DFT results

| Crystal | Case | Method | Remark | Quadrupole coupling C_Q of ¹⁷O [MHz] |
|---|---|---|---|---|
| non-crystalline InGaZnO4 formed by cooling at 3 kelvin per picosecond | O atom (bonded to 2 Ga and 1 Zn at 1.85 to 1.93 Å), pristine structure from quench run 7 | r²SCAN with semicore states | such values missed their lab check; a learned potential made the glass | 3.90 |